DFT results

Crystal, Functional, Remark, 0 K thermochemical threshold energy [eV]
gas-phase ion-pair formation e⁻ + AlCl2(OMe) → AlCl(OMe)⁺ + Cl⁻ + e⁻, r2SCAN-D4//ωB97X-D3(BJ), not checked against measurements, 8.83